When Nb4WMo5 [P4/mmm, no. 123] is calculated with r2SCAN, the bulk modulus B0 is 238 GPa. We ran r2SCAN on SrCaAg4In2 [R-3m, no. 166] and found that its bulk modulus B0 is 36 GPa. When BiGaO3 [R3c, no. 161] is calculated with r2SCAN, the bulk modulus B0 is 117 GPa. We ran r2SCAN on Ti4VRh3 [I4/mmm, no. 139] and found that its bulk modulus B0 is 195 GPa. We ran r2SCAN on Y3Mg2Sb3O14 [R-3m, no. 166] and found that its bulk modulus B0 is 173 GPa. We ran r²SCAN+rVV10 on TcO3F [P2_1/c, no. 14] and found that its bulk modulus B0 is 26 GPa. We ran r2SCAN on Cs2UO4 [I4/mmm, no. 139] and found that its bulk modulus B0 is 47 GPa. We ran r2SCAN on NbNi12Al3 [P4/mmm, no. 123] and found that its bulk modulus B0 is 209 GPa.